HSE06-D3(BJ)//r²SCAN+rVV10 gives the etch step (*Si)2(*SiH)Si(OH) + H2O(g) → (*Si)2Si(OH)2 + *SiH2 (H2O breaking the Si-Si dimer bond) on Si(100)-(2×1):H with one H on each dimer atom (1.18 nm² cell) (remark: r2SCAN+rVV10 missed its lab check on barriers) a reaction barrier with respect to the adsorbed reactant of 1.35 eV, a saddle-point energy relative to the separated reactants of 0.92 eV and an activation energy of the reverse reaction of 1.89 eV.
rev-vdW-DF2//r²SCAN+rVV10 predicts that the reaction C3H9OSi* + H* → C3H10OSi at a full inhibitor layer of hexamethyldisilazane (bound by SiMe3(NHSiMe3) + H* → SiC3H9* + SiC3H11N; 2.8 per nm²) on amorphous SiO2 with 4.1 OH/nm² (1.45 nm² cell) (remark: r2SCAN+rVV10 missed its lab check on layers' densities and losses; a lower path may exist; an unconfirmed saddle; one patch of a glass that a learned potential made; the slab has a lower form) has an activation energy E_a of 1.40 eV.
rev-vdW-DF2//r²SCAN+rVV10 predicts that the etch step (*N)2SiF2 + MeOH(g) → (*N)SiF2(OCH3) + *NH (MeOH breaking the Si-N back bond; once the site has reacted with 1 HF; the site also has a dative bond to *NH2) on NH2/NH-terminated β-Si3N4(0001) (6.0 NH2/nm², 6.0 NH/nm²) (1.50 nm² cell) (remark: r2SCAN+rVV10 missed its lab check on barriers) has a reaction barrier measured from the adsorbed initial state of 1.88 eV and a saddle-point energy relative to the separated-reactant asymptote of 1.31 eV.